Simulation summary

- CaLa2HfO6 (P21/c): DFT (r2SCAN) r.m.s. amplitude of vibration of calcium parallel to the a axis at 298 K 0.073 Å, rms displacement of Ca along the b axis at 298 K 0.070 Å, rms displacement of Ca along c at 298 K 0.070 Å, r.m.s. amplitude of vibration of lanthanum parallel to the a axis at 298 K 0.078 Å, rms displacement of La along the b axis at 298 K 0.073 Å, rms displacement of La along c at 298 K 0.083 Å
- RhPTe (Pbca): DFT (r2SCAN) r.m.s. amplitude of vibration of rhodium parallel to the a axis at 298 K 0.056 Å, rms displacement of Rh along the b axis at 298 K 0.057 Å, rms displacement of Rh along c at 298 K 0.058 Å, r.m.s. amplitude of vibration of phosphorus parallel to the a axis at 298 K 0.063 Å, rms displacement of P along the b axis at 298 K 0.064 Å, rms displacement of P along c at 298 K 0.064 Å